intermetallic NiCu2In4 [R-3m] | DFT (PBEsol) | formation energy per atom: 0.01 eV/atom